DFT results

At the GLLB-SC level, ZnAl$_2$S$_4$ in Fd$\bar{3}$m shows an average electron effective mass of 0.28 m_0.